r2SCAN run on LaY5P6 (C2/m) finished: volume = 23.8 Å³/atom
r²SCAN+rVV10 run on Sb3TeI7 (P3m1) finished: volume = 39.6 Å³/atom
r2SCAN run on Fr3AuSn4 (Pmmn) finished: volume = 45.7 Å³/atom
r2SCAN run on Ti2Sb (P4/nmm) finished: volume = 19.1 Å³/atom
r2SCAN run on AcPd2F8 (Immm) finished: volume = 14.7 Å³/atom
r2SCAN run on Pt12AgIn3 (P4/mmm) finished: volume = 16.1 Å³/atom
r²SCAN+U run on LiSrTiF6 (Cc) finished: volume = 13.8 Å³/atom
r2SCAN run on Cs2RbHfOF5 (I4mm) finished: volume = 21.2 Å³/atom
r²SCAN+rVV10 run on CaYInBr6 (P-31c) finished: volume = 35.3 Å³/atom
r²SCAN+U run on GaCrBr2F (P4/mmm) finished: volume = 22.9 Å³/atom
r2SCAN run on CsSeO2Cl (P2_1/m) finished: volume = 26.9 Å³/atom
r2SCAN run on Mg4HfTa3N8 (R-3m) finished: volume = 10.6 Å³/atom
r2SCAN run on Sc2PtGa (P4/mmm) finished: volume = 18.2 Å³/atom
r2SCAN run on La3Pd4Ge2Si2 (Immm) finished: volume = 21.0 Å³/atom
r²SCAN+U run on K4NaNp3O12 (I4/mmm) finished: volume = 15.7 Å³/atom
r2SCAN run on CaAu2Sn2 (P4/nmm) finished: volume = 24.2 Å³/atom
r²SCAN+U run on CsAgPuCl5 (C2/c) finished: volume = 34.5 Å³/atom
r2SCAN run on NaTlRuF6 (P312) finished: volume = 18.0 Å³/atom
r²SCAN+U run on CsCeZn2Br8 (R-3) finished: volume = 34.6 Å³/atom
r²SCAN+rVV10 run on C7H14Br2O3 (Pmn2_1) finished: volume = 10.2 Å³/atom
r²SCAN+rVV10 run on LiSrGdSe3 (C2/m) finished: volume = 25.6 Å³/atom
r2SCAN run on Sc6MnZn5 (Immm) finished: volume = 18.7 Å³/atom
r2SCAN run on Mn3Ge (I4mm) finished: volume = 13.8 Å³/atom
r2SCAN run on Cu4ZrSe4 (I-42m) finished: volume = 20.8 Å³/atom